{"formula": "ZnCdMg2Se4", "sg": "Amm2, orthorhombic", "xc": "DFT-PBEsol", "mean electronic relative permittivity": 5.997, "long-wavelength refractive index (mean over directions)": 2.449}
{"formula": "Hf2ZrRh", "sg": "P4/mmm", "xc": "DFT-HSE06", "density of states within about 0.2 eV of the Fermi level [states/eV per atom]": 0.732}
{"formula": "AsO (arsenic monoxide)", "sg": "P-1, triclinic", "xc": "OFR2", "density of states within about 0.4 eV of the Fermi level [states/eV per atom]": 0.130}
{"formula": "NaBVO4", "sg": "I-4, tetragonal", "xc": "TPSS", "remark": "doubtful: it includes the strain energy of another functional's geometry", "formation energy [eV per atom]": -2.24}
{"formula": "AlW", "sg": "P-1, triclinic", "case": "using the WPt cell parameters", "xc": "DFT-HSE06", "density of states within about 0.4 eV of the Fermi level [states/eV per atom]": 0.387}
{"formula": "SrBaSeTe", "sg": "R3m, rhombohedral", "xc": "DFT-HSE06", "electron effective mass [electron masses]": 0.38}
{"formula": "W3NbS8", "sg": "R-3m, rhombohedral", "xc": "rVV10", "bulk modulus [GPa]": 49}
{"formula": "InHfSc2C", "sg": "P4/mmm, tetragonal", "xc": "vdW-DF-cx", "computed band gap [eV]": 0.00}